Crystal & Space group & Theory & Elastic tensor component C$_{44}$ [GPa] & Isotropic Poisson ratio (VRH) & Longitudinal sound speed in the polycrystalline material [km/s] & Transverse sound velocity v$_{t}$ of the polycrystalline aggregate [km/s] & Θ$_{D}$ (elastic) [K] \\
\hline
SrMgSe$_{2}$ & P4/mmm, no. 123 & PET-OMAD-S (machine-learned potential) & 22.70 & 0.256 & 4.652 & 2.666 & 298.8 \\